EuPtGa4 [P21/m, monoclinic] by PBE+U → enthalpy of formation -0.6 eV atom⁻¹
CdSbSnBr [Pmmn, orthorhombic] by DFT-PBEsol → enthalpy of formation -0.3 eV atom⁻¹
GaAl5N6 [Pm, monoclinic] by DFT-PBE (remark: doubtful: it includes the strain energy of another functional's geometry) → enthalpy of formation -1.2 eV atom⁻¹
Cd5HgSe6 [P-3m1, trigonal] by PET-OMAD-S (machine-learned potential) → enthalpy of formation -0.4 eV atom⁻¹
ZrCd2 [P63/mmc, hexagonal] by SevenNet-l3i5 (machine-learned potential) → enthalpy of formation 0.0 eV atom⁻¹
Mg2ScNbO6 [P4/mmm] by AM05 (remark: doubtful: it includes the strain energy of another functional's geometry) → enthalpy of formation -2.5 eV atom⁻¹
Fe3Co2Ni [P4/mmm] by DFT-PBE → enthalpy of formation 0.0 eV atom⁻¹
Sn2S2SeTe [P3m1, trigonal] by PET-MAD-S 1.6 (machine-learned potential) (remark: doubtful: it includes the strain energy of another functional's geometry) → enthalpy of formation -0.1 eV atom⁻¹
Zn5S2SeTe2 [C222, orthorhombic] by MACE-MPA-0 (machine-learned potential) → enthalpy of formation -0.6 eV atom⁻¹
SnSi3 [C2, monoclinic] by PBE+SOC (remark: doubtful: it includes the strain energy of another functional's geometry) → enthalpy of formation 0.3 eV atom⁻¹
YInAl2N4 [C2/m, monoclinic] by DFT-PBEsol → enthalpy of formation -1.0 eV atom⁻¹
PdSe2 [Pa-3] by DFT-PBEsol (remark: doubtful: it includes the strain energy of another functional's geometry) → enthalpy of formation -0.3 eV atom⁻¹
In3P2As [P3m1, trigonal] by DFT (LDA) → enthalpy of formation -0.2 eV atom⁻¹
LaCoAl4 [Pmma, orthorhombic] by DFT-r2SCAN (remark: doubtful: it includes the strain energy of another functional's geometry) → enthalpy of formation -0.5 eV atom⁻¹
CaPd2Ge2 [I4/mmm] by DFT-r2SCAN (remark: doubtful: it includes the strain energy of another functional's geometry) → enthalpy of formation -0.7 eV atom⁻¹
InGaSe3 [C2/m, monoclinic] by DFT-PBEsol → enthalpy of formation -0.4 eV atom⁻¹